1. gallium selenide (Ga7Se10) [R32, no. 155]: r2SCAN+rVV10 calculated smallest direct gap 2.05 eV
2. (110)-oriented KSb4F13 surface [I-4, no. 82], outermost layer a half-occupied layer of K, subsurface F: DFT (r2SCAN) surface formation energy 0.2 J/m2
3. NiSi2 [Fm-3m], dilute Te solute: DFT (r2SCAN) (remark: it replaces Si) E_sol at the solubility limit 2.97 eV, volume change of the host lattice 17.3 Å³ per solute atom
4. magnesium tungsten oxide (MgWO4) [P2/c, no. 13], (22-1)-oriented surface, outermost layer 0.5 O (out of MgWO4), subsurface MgWO3.5 (out of MgWO4) and MgWO4, from the bulk band edges: hybrid DFT (HSE06) IP 9.2 eV
5. platinum tin oxide (PtSnO4) [I41md, no. 109], (100)-oriented surface, outermost layer O, subsurface PtSnO2: DFT (r2SCAN) calculated forbidden gap width at the crystal surface 0.00 eV
6. Si, Ga-Te pair (Ga_Si–Te_Si): DFT (r2SCAN) E_bind ((Ga_Si-Te_Si)¹⁺ from Ga_Si¹⁻ + Te_Si²⁺, positive = bound) 1.27 eV, E_bind ((Ga_Si-Te_Si)⁰ from Ga_Si¹⁻ + Te_Si¹⁺, positive = bound) 0.94 eV
7. LiCe2Br6 [C2/m]: hybrid DFT (HSE06) calculated single-layer band gap 0.60 eV
8. zinc beryllium selenide (ZnBe2Se3) [Cc, no. 9], H at an interstitial site (H_i): hybrid DFT (HSE06) ε(1-/1+) − Ev 1.61 eV, Ec − ε(1-/1+) 1.93 eV